## S–Ca pair (neutral atoms, isolated), lowest-energy state found, with respect to the isolated atoms
scalar-relativistic LDA results
remark: not checked against measurements
interaction energy (0.45 Å apart): 988.4 eV
interaction energy (0.5 Å apart): 742.5 eV
interaction energy (0.6 Å apart): 451.5 eV
interaction energy (0.7 Å apart): 295.1 eV
interaction energy (0.8 Å apart): 194.3 eV
interaction energy (0.9 Å apart): 123.6 eV

## Rh–Ta pair (neutral atoms, isolated), lowest-energy state found, with respect to the isolated atoms
scalar-relativistic CCSD(T) results
remark: not checked against measurements; lacks spin-orbit coupling, which matters here
interaction energy (2 Å apart): -4.529 eV

## Na–Tc pair (neutral atoms, isolated), lowest-energy state found, with respect to the isolated atoms
scalar-relativistic r2SCAN results
remark: not checked against measurements
interaction energy (0.5 Å apart): 944.3 eV
interaction energy (0.6 Å apart): 517.8 eV
interaction energy (0.7 Å apart): 304.0 eV

## Pd–Lu pair (neutral atoms, isolated), lowest-energy state found, with respect to the isolated atoms
scalar-relativistic LDA results
remark: not checked against measurements
interaction energy (1.4 Å apart): 27.53 eV
interaction energy (1.5 Å apart): 14.93 eV
interaction energy (1.6 Å apart): 7.016 eV
interaction energy (1.8 Å apart): -0.927 eV
interaction energy (2 Å apart): -3.789 eV
interaction energy (2.2 Å apart): -4.577 eV

## I–Ta pair (neutral atoms, isolated), lowest-energy state found, with respect to the isolated atoms
scalar-relativistic LDA results
remark: not checked against measurements
interaction energy (0.9 Å apart): 465.2 eV
interaction energy (1 Å apart): 297.4 eV

## P–K pair (neutral atoms, isolated), lowest-energy state found, with respect to the isolated atoms
scalar-relativistic CCSD(T) results
remark: not checked against measurements
interaction energy (0.25 Å apart): 3675.4 eV
interaction energy (0.3 Å apart): 2525.9 eV
interaction energy (0.35 Å apart): 1798.7 eV
interaction energy (0.4 Å apart): 1273.2 eV
interaction energy (0.45 Å apart): 925.2 eV
interaction energy (0.5 Å apart): 692.1 eV

## F–Os pair (neutral atoms, isolated), lowest-energy state found, with respect to the isolated atoms
scalar-relativistic LDA results
remark: not checked against measurements
interaction energy (0.5 Å apart): 996.1 eV
interaction energy (0.6 Å apart): 535.8 eV
interaction energy (0.7 Å apart): 293.9 eV

## Cd–Te pair (neutral atoms, isolated), lowest-energy state found, with respect to the isolated atoms
scalar-relativistic Hartree-Fock results
remark: not checked against measurements
interaction energy (2.4 Å apart): 0.397 eV
interaction energy (2.6 Å apart): -0.181 eV

## Sc–As pair (neutral atoms, isolated), lowest-energy state found, with respect to the isolated atoms
scalar-relativistic r2SCAN results
remark: not checked against measurements
interaction energy (1.2 Å apart): 45.45 eV
interaction energy (1.3 Å apart): 29.42 eV
interaction energy (1.4 Å apart): 18.91 eV
interaction energy (1.5 Å apart): 11.61 eV
interaction energy (1.6 Å apart): 6.702 eV
interaction energy (1.8 Å apart): 0.769 eV

## an isolated pair of neutral P and Ta atoms, lowest electronic state found, relative to the separate atoms
scalar-relativistic MP2 results
remark: not checked against measurements; lacks spin-orbit coupling, which matters here
interaction energy (1.8 Å apart): -2.395 eV
interaction energy (2 Å apart): -4.584 eV

## Ni–Sb pair (neutral atoms, isolated), lowest-energy state found, with respect to the isolated atoms
scalar-relativistic ωB97M-V results
remark: not checked against measurements
interaction energy (1.3 Å apart): 38.73 eV
interaction energy (1.4 Å apart): 24.21 eV
interaction energy (1.5 Å apart): 14.93 eV
interaction energy (1.6 Å apart): 8.730 eV
interaction energy (1.8 Å apart): 2.219 eV
interaction energy (2 Å apart): -0.645 eV

## C–Y pair (neutral atoms, isolated), lowest-energy state found, with respect to the isolated atoms
scalar-relativistic r2SCAN results
remark: not checked against measurements
interaction energy (0.4 Å apart): 968.2 eV
interaction energy (0.45 Å apart): 701.1 eV
interaction energy (0.5 Å apart): 520.7 eV
interaction energy (0.6 Å apart): 304.4 eV
interaction energy (0.7 Å apart): 183.4 eV
interaction energy (0.8 Å apart): 109.5 eV

## an isolated pair of neutral Pd and Ta atoms, lowest electronic state found, relative to the separate atoms
scalar-relativistic MP2 results
remark: not checked against measurements
interaction energy (0.9 Å apart): 380.3 eV
interaction energy (1 Å apart): 227.5 eV

## an isolated pair of neutral N and Ta atoms, lowest electronic state found, relative to the separate atoms
scalar-relativistic CCSD(T) results
remark: not checked against measurements; lacks spin-orbit coupling, which matters here
interaction energy (0.8 Å apart): 132.4 eV
interaction energy (0.9 Å apart): 74.11 eV
interaction energy (1 Å apart): 40.52 eV
interaction energy (1.1 Å apart): 20.85 eV
interaction energy (1.2 Å apart): 8.896 eV
interaction energy (1.3 Å apart): 1.472 eV

## Li–Cl pair (neutral atoms, isolated), lowest-energy state found, with respect to the isolated atoms
scalar-relativistic MP2 results
remark: not checked against measurements
interaction energy (0.125 Å apart): 2809.9 eV
interaction energy (0.15 Å apart): 2084.8 eV
interaction energy (0.2 Å apart): 1279.1 eV
interaction energy (0.25 Å apart): 857.1 eV
interaction energy (0.3 Å apart): 598.2 eV
interaction energy (0.35 Å apart): 425.2 eV

## an isolated pair of neutral Ca and I atoms, lowest electronic state found, relative to the separate atoms
scalar-relativistic LDA results
remark: not checked against measurements
interaction energy (1.2 Å apart): 85.73 eV
interaction energy (1.3 Å apart): 59.13 eV
interaction energy (1.4 Å apart): 41.34 eV
interaction energy (1.5 Å apart): 28.61 eV
interaction energy (1.6 Å apart): 19.48 eV
interaction energy (1.8 Å apart): 7.879 eV

## an isolated pair of neutral Mg and Ag atoms, lowest electronic state found, relative to the separate atoms
scalar-relativistic PBE0 results
remark: not checked against measurements
interaction energy (1.8 Å apart): 2.664 eV
interaction energy (2 Å apart): 0.635 eV
interaction energy (2.2 Å apart): -0.298 eV
interaction energy (2.4 Å apart): -0.678 eV

## Na–P pair (neutral atoms, isolated), lowest-energy state found, with respect to the isolated atoms
scalar-relativistic MP2 results
remark: not checked against measurements
interaction energy (0.35 Å apart): 1090.1 eV
interaction energy (0.4 Å apart): 795.0 eV
interaction energy (0.45 Å apart): 605.2 eV
interaction energy (0.5 Å apart): 476.9 eV
interaction energy (0.6 Å apart): 278.8 eV
interaction energy (0.7 Å apart): 161.1 eV

## O–Ni pair (neutral atoms, isolated), lowest-energy state found, with respect to the isolated atoms
scalar-relativistic Hartree-Fock results
remark: not checked against measurements
interaction energy (0.9 Å apart): 45.18 eV
interaction energy (1 Å apart): 27.36 eV
interaction energy (1.1 Å apart): 16.35 eV
interaction energy (1.2 Å apart): 9.463 eV
interaction energy (1.3 Å apart): 5.317 eV
interaction energy (1.4 Å apart): 2.878 eV

## Fe–Au pair (neutral atoms, isolated), lowest-energy state found, with respect to the isolated atoms
scalar-relativistic PBE0 results
remark: not checked against measurements
interaction energy (0.35 Å apart): 7384.2 eV
interaction energy (0.4 Å apart): 5005.4 eV
interaction energy (0.45 Å apart): 3514.5 eV
interaction energy (0.5 Å apart): 2535.6 eV
interaction energy (0.6 Å apart): 1366.4 eV
interaction energy (0.7 Å apart): 749.6 eV

## B–Sr pair (neutral atoms, isolated), lowest-energy state found, with respect to the isolated atoms
scalar-relativistic CCSD(T) results
remark: not checked against measurements
interaction energy (0.9 Å apart): 69.49 eV
interaction energy (1 Å apart): 44.67 eV
interaction energy (1.1 Å apart): 29.08 eV
interaction energy (1.2 Å apart): 19.40 eV
interaction energy (1.3 Å apart): 13.35 eV
interaction energy (1.4 Å apart): 9.484 eV

## Li–Mn pair (neutral atoms, isolated), lowest-energy state found, with respect to the isolated atoms
scalar-relativistic LDA results
remark: not checked against measurements
interaction energy (0.3 Å apart): 700.8 eV
interaction energy (0.35 Å apart): 474.8 eV
interaction energy (0.4 Å apart): 333.2 eV
interaction energy (0.45 Å apart): 241.5 eV
interaction energy (0.5 Å apart): 179.9 eV
interaction energy (0.6 Å apart): 105.1 eV

## Na–Pb pair (neutral atoms, isolated), lowest-energy state found, with respect to the isolated atoms
scalar-relativistic ωB97M-V results
remark: not checked against measurements; lacks spin-orbit coupling, which matters here
interaction energy (2.6 Å apart): -0.808 eV

## Ga–Ag pair (neutral atoms, isolated), lowest-energy state found, with respect to the isolated atoms
scalar-relativistic CCSD(T) results
remark: not checked against measurements
interaction energy (0.7 Å apart): 665.3 eV
interaction energy (0.8 Å apart): 408.0 eV
interaction energy (0.9 Å apart): 257.5 eV
interaction energy (1 Å apart): 164.3 eV
interaction energy (1.1 Å apart): 103.3 eV
interaction energy (1.2 Å apart): 64.30 eV